We ran r2SCAN+U on CeOCl in P4/nmm (at 600 K) and found that its frequency at 50% cumulative lattice thermal conductivity for 100 nm grains is 90 1/cm and its frequency at 90% cumulative lattice thermal conductivity for 100 nm grains is 370 1/cm.

When NaGe3P3 in Pmc2_1, #26 is calculated with r2SCAN meta-GGA (remark: signs depend on the cell's orientation), the SHG coefficient d33 is -27.1 pm/V, the SHG coefficient d32 is 9.36 pm/V and the SHG coefficient d31 is -6.20 pm/V.

We ran HSE06 + spin-orbit coupling on conduction electrons in SrMg2Bi2 in P-3m1, #164 and found that its Seebeck coefficient (1e+18 cm⁻³ doping, 300 K) is -174 μV K⁻¹, its Seebeck coefficient (1e+19 cm⁻³ doping, 300 K) is -168 μV K⁻¹, its Seebeck coefficient (1e+20 cm⁻³ doping, 300 K) is -120 μV K⁻¹ and its Seebeck coefficient (1e+21 cm⁻³ doping, 300 K) is -37 μV K⁻¹.

When conduction electrons in niobium pentoxide (Nb2O5) in P2_1/m, #11 is calculated with HSE06 + spin-orbit coupling, the Seebeck coefficient (1e+18 cm⁻³ doping, 900 K) is -725 μV K⁻¹, the Seebeck coefficient (1e+19 cm⁻³ doping, 900 K) is -527 μV K⁻¹, the Seebeck coefficient (1e+20 cm⁻³ doping, 900 K) is -329 μV K⁻¹ and the Seebeck coefficient (1e+21 cm⁻³ doping, 900 K) is -137 μV K⁻¹.